DFT results

SevenNet-0 (machine-learned potential) predicts that tetragonal NiCoLaAs2 in I-4m2, tetragonal has an energy of formation of -0.8 eV/atom.
optB88-vdW gives the (10-10) surface of Y3Ir2AgIn3 in P-62m (6.6 Å film) (remark: doubtful) a density of states within about 0.2 eV of the Fermi level of 0.792 states/eV per atom.
SevenNet-l3i5 (machine-learned potential) gives LuBiO4 in P2/c (remark: doubtful) a volume of 13 Å³/atom.
PBEsol+SOC predicts that a neutral B vacancy in BaGa2B2O7 in Cmcm (24-atom cell) has a net spin moment of the cell of 2.999 μB, a largest spin moment on one atom of 0.799 μB and a largest orbital moment on one atom, in size of 0.002 μB.
DFT (LDA) predicts that hexagonal Mg6Ba2Ge3 in P-62m, hexagonal has a density of states within about 0.4 eV of the Fermi level of 0.390 states/eV per atom.
DFT (LDA) gives a neutral Al-on-Ag antisite (next to 5 Ag, 5 Al and 2 Y) in YAg7Al5 in C2 (26-atom cell) a density of states within about 0.4 eV of the Fermi level of 0.287 states/eV per atom.
optB88-vdW predicts that an orthorhombic IrZrP(100) slab in Pnma, orthorhombic (9.7 Å thin film) has a work function of 4.3 eV.
DFT-HSE06 predicts that the neutral Va(Zr) defect (next to 2 In and 10 Zr) in cubic InZr7 in Fm-3m, cubic (periodic cell with 32 atoms) has a density of states within about 0.4 eV of the Fermi level of 1.043 states/eV per atom.
DFT-PBEsol gives trigonal Al3AgNi2 in P3m1, trigonal a density of states within about 0.4 eV of the Fermi level of 0.494 states/eV per atom.
MS1 gives Ca6Ir6Al2Ga in Immm a density of states within about 0.4 eV of the Fermi level of 0.478 states/eV per atom.
DFT-r2SCAN predicts that the Br(Zn) defect (site 1 of 2) in monoclinic ZnP2 (on 1 of 16 sublattice sites) has a lattice constant a of 8.934 Å, a lattice constant b of 7.269 Å, a lattice constant c of 7.570 Å, a mean distance from the doped site to its 4 nearest neighbours of 2.738 Å and a change in volume per atom of 1.860 %.
DFT-PBEsol gives a slab cut parallel to the (11-20) plane of CoRuNb (thickness of about 8 Å, with substitution of the outermost Co by Cu) a mean distance to the nearest neighbour of 2.495 Å, a height between the outermost atoms of 7.279 Å and a distance from a replaced site to the nearest atom of the rest of the film of 2.612 Å.
DFT-PBEsol gives Hf substituting for Nb in Sr3Nb4O12 in Im-3 (1 in 8) a density of states within about 0.4 eV of the Fermi level of 0.164 states/eV per atom.
DFT-HSE06 predicts that a tetragonal VMgGe(100) slab in P4/nmm, tetragonal (7.6 Å thin film) (remark: doubtful: it includes the strain energy of another functional's geometry) has a surface energy of 1.6 J/m2.
TASK gives tetragonal BaGeN2 in I-42d, tetragonal an onset of strong absorption (10 per μm) of 4.411 eV, a reflectance at 589 nm of 15.65 %, a refractive index at 589 nm of 2.309, an extinction coefficient at 589 nm of 0.000, a refractive index at 193 nm of 2.530 and an extinction coefficient at 193 nm of 1.202.
DFT-r2SCAN predicts that the Ge(Ga) defect in tetragonal GaAgSc2 in P4/mmm, tetragonal (on 1 of 8 sublattice sites) has a lattice constant a of 3.332 Å, a lattice constant c of 6.955 Å, a mean distance from the doped site to its 8 nearest neighbours of 2.884 Å and a change in volume per atom of -0.064 %.
PET-OMat-S+D3(BJ) (machine-learned potential) gives a 2D sheet of rhombohedral Th2S2SeH2 in R-3m, rhombohedral (layer number N = 1) a cleavage energy of 0.4 J/m2.
DFT-HSE06 gives triclinic SnIn7As5Sb in P1, triclinic (near configuration) (remark: doubtful: it includes the strain energy of another functional's geometry) an interaction energy of the pair (negative for attraction) of -0.398 eV.
r2SCAN+rVV10 gives an orthorhombic TiNi(010) slab in Pnma, orthorhombic (6.1 Å thin film) a density of states within about 0.2 eV of the Fermi level of 1.194 states/eV per atom.
DFT-r2SCAN gives the neutral Va(In) defect (site 5 of 7) in monoclinic GaIn7P7Sb in Cm, monoclinic (periodic cell with 32 atoms) a mean outward shift of the defect site's first shell of neighbours of -0.056 Å and a largest shift of a host atom of 0.367 Å.
DFT (LDA) gives the neutral Va(Se) defect (site 5 of 6) in trigonal Ga2In2SSe3 in P3m1, trigonal (48-site supercell, all Δμ = 0 relative to the elemental phases) (remark: doubtful: it includes the strain energy of another functional's geometry) a defect formation energy of 3.1 eV.
DFT-r2SCAN gives cubic PdRuAs in F-43m, cubic a volume of 16 Å³/atom.
M08-SO gives Mg2FeTaO6 in R3 (remark: not the ground state) a computed widest gap near the Fermi level of 7.840 eV, a computed gap between filled and empty levels of 7.840 eV and a largest spin moment on one atom of 4.361 μB.
MACE-MPA-0 (machine-learned potential) predicts that the neutral Te(Se) defect in monoclinic Sc6PTe3Se2 in C2/m, monoclinic (36-site supercell, all Δμ = 0 relative to the elemental phases) has a defect formation energy of 1.1 eV.